Computed values

| formula | space group | method | result |
|---|---|---|---|
| Sc2CrVO6 | R3 | r2SCAN+U | Neel temperature 66 K; T_MFA 92 K; paramagnetic Curie–Weiss temperature 10 K; total magnon bandwidth W_mag 33 meV; maximum magnon velocity v_max 4.4 km/s |
| BaCa7Mg5 | Imm2 | r2SCAN meta-GGA | ρ × λ (worst axis) 31.9 ×10⁻¹⁶ Ω m² |
| Fe5RuV6 | Immm | r2SCAN meta-GGA | ρ × λ (worst axis) 12.3 ×10⁻¹⁶ Ω m²; transport spin polarization Pt 19 % |
| AsPRb6 | P-6m2 | r2SCAN+rVV10 | formation energy per atom -0.4 eV atom⁻¹ |
| Ga2Pt9Sb | P4/mmm | r2SCAN meta-GGA | lightness in the CIE L*a*b* color space 84; CIELAB a* (+ red, − green) -2; b* 2; C* (CIELAB color) 3 |
| CaIn4Ru | Cmcm | r2SCAN meta-GGA | imaginary part of the interband dielectric function at 3 eV 12; imaginary part of the interband dielectric function at 5 eV 6.0 |
| C6CoCs2KN6 | P21/c | r2SCAN shifted to the HSE06 gap | threshold energy for direct absorption of 1 per micrometer 6.98 eV; calculated offset of the absorption onset above the band gap 0.06 eV; threshold energy for direct absorption of 10 per micrometer 7.78 eV; linear absorption coefficient (direct transitions, 589 nm) 0.00 per μm; ideal solar conversion efficiency of a 0.5 micron thick PV cell without phonon-assisted absorption 0.0 % |
| Br3LaNTb | C2/m | r2SCAN+rVV10 | me* 1.60 m_0 |
| Sc2YZr | Amm2 | r2SCAN meta-GGA | calculated electronic band gap 0.0 eV |
| MgZr2Ir2 | P4/mbm | r2SCAN meta-GGA | number of electrons in occupied 4d states per Zr atom 3.1; zirconium 4d band centre (filled states only, Fermi level at zero) -2.73 eV; number of electrons in occupied 5d states per Ir atom 8.1; iridium 5d band centre (filled states only, Fermi level at zero) -3.00 eV |
| Cd[B(OH)4]2·2H2O | P2/c | r2SCAN+rVV10 | volume per atom 8 Å³ per atom |
| CrInSe3 | Pnma | r2SCAN+rVV10 shifted to the HSE06 gap | calculated offset of the absorption onset above the band gap 0.28 eV; threshold energy for direct absorption of 10 per micrometer 2.41 eV; linear absorption coefficient (direct transitions, 589 nm) 2.0 per μm; ideal solar conversion efficiency of a 0.5 micron thick PV cell without phonon-assisted absorption 18.7 % |